Calculated properties

formula & symmetry & system & method & remark & classical capture barrier from the configuration-coordinate curves (electron capture at charge -1) [eV] & Marcus capture barrier (electron capture at charge -1) [eV] \\
\hline
monoclinic HfO2 & P21/c & interstitial H next to interstitial H, net spin 1 μB at charge -1 and 0 μB at charge -2, in a metastable form at charge -1 & r2SCAN meta-GGA & one charge is never the lowest (negative U); it has rearranged away from the named sites; the pair isn't bound at some charges; such barriers missed their lab check, and real ones can be far lower & 0.06 & 0.13 \\